First-principles data

crystal  functional  remark  result
YVO4(100) (I4_1/amd)/Cs2TeCl6(111) (Fm-3m)  r2SCAN+rVV10  -  interface separation energy 0.487 J m⁻²; shortest distance across the interface 2.89 Å; interfacial dipole energy 1.26 eV
Sb2Te2Se(0001) (R-3m)/BiVO4(010) (C2/c)  r2SCAN+rVV10  -  interface separation energy 0.319 J m⁻²; shortest distance across the interface 3.14 Å; interfacial dipole energy -0.404 eV
MgO(001) (rock salt type) covered by CuZn(110)  r2SCAN+rVV10  this method failed a lab check: a work of adhesion's change between two substrates  work of interfacial separation per unit area 0.620 J m⁻²; W_adh (upper limit 2 × metal surface energy) 0.622 J m⁻²; wetting angle 128 degrees
CuGaS2(110) (I-42d)/ZrO2(110) (Fm-3m)  r2SCAN+rVV10  -  interface separation energy 1.39 J m⁻²; shortest distance across the interface 1.87 Å; interfacial dipole energy 2.28 eV
NdSb(100) (Fm-3m)/TiAlN2(001) (P4/mmm) [rock salt (100)]  r2SCAN+rVV10  -  interface separation energy 1.32 J m⁻²; shortest distance across the interface 2.74 Å; junction contact potential 2.33 eV
Lu2O3(110) (Ia-3)/InP(110) (F-43m)  r2SCAN+rVV10  -  interface separation energy 0.747 J m⁻²; shortest distance across the interface 2.19 Å; interfacial dipole energy -1.49 eV
Mo5Si3(100) (I4/mcm)/W(100) (Pm-3n)  r2SCAN+rVV10  -  interface separation energy 5.75 J m⁻²; shortest distance across the interface 2.52 Å; junction contact potential -0.781 eV
HfSiO4(110) (I4_1/amd)/PrNbO4(010) (C2/c)  r2SCAN+rVV10  -  interface separation energy 1.22 J m⁻²; shortest distance across the interface 2.05 Å; interfacial dipole energy 1.32 eV
Ag(110) (Fm-3m)/SrZrO3(010) (Pnma), lattice match 4  r2SCAN+rVV10  this method failed a lab check: work of separation  interface separation energy 0.941 J m⁻²
V2B3(010) (Cmcm)/Cu(111) (Fm-3m)  r2SCAN+rVV10  -  interface separation energy 3.64 J m⁻²; shortest distance across the interface 2.38 Å; junction contact potential -0.910 eV
Ba2ZrO4(001) (I4/mmm)/InGaSb2(001) (P-4m2) [zincblende (100)]  r2SCAN+rVV10  -  interface separation energy 0.762 J m⁻²; shortest distance across the interface 1.81 Å; interfacial dipole energy -2.32 eV
P-3m1 MgBr2(0001) on Pmc21 ScAlN2(010) [wurtzite (10-10)]  r2SCAN+rVV10  -  interface separation energy 0.365 J m⁻²; shortest distance across the interface 3.20 Å; interfacial dipole energy -0.501 eV
TmTl(111) (Pm-3m)/V2GaC(0001) (P6_3/mmc)  r2SCAN+rVV10  -  interface separation energy 2.89 J m⁻²; shortest distance across the interface 2.82 Å; junction contact potential -0.645 eV
ThN(111) (Fm-3m)/PbO(100) (Pbcm)  r2SCAN+rVV10  this method failed a lab check: work of separation  interface separation energy 0.747 J m⁻²
YCu5(10-10) (P6/mmm)/MoP2(010) (Cmc2_1)  r2SCAN+rVV10  -  interface separation energy 2.74 J m⁻²; shortest distance across the interface 2.10 Å; junction contact potential -1.53 eV
ScGe(010) (Cmcm)/Zr5Al3C(10-10) (P6_3/mcm)  r2SCAN+rVV10  -  interface separation energy 2.04 J m⁻²; shortest distance across the interface 2.70 Å; junction contact potential -1.83 eV